Calculated properties

orthorhombic Ru$_{3}$RhCo$_{2}$Al$_{6}$ (Cmmm, no. 65) by PET-OMat-S (machine-learned potential) → lowest optical phonon frequency at Γ (imaginary shown as negative) 121.9 cm^-1
BaSrTiSnO6 (F-43m) by MACE-MPA-0 (machine-learned potential) → lowest optical phonon frequency at Γ (imaginary shown as negative) -65.71 cm^-1
rhombohedral ZnCl$_{2}$ (R$\bar{3}$m, no. 166), on the lattice of NiCl2 by rev-vdW-DF2 → lowest optical phonon frequency at Γ (imaginary shown as negative) 131.2 cm^-1
alpha-quartz SiO$_{2}$ (P3$_{1}$21, no. 152), -0.5% biaxial strain in the (0001) plane by Vashishta (force field) → lowest optical phonon frequency at Γ (imaginary shown as negative) 115.0 cm^-1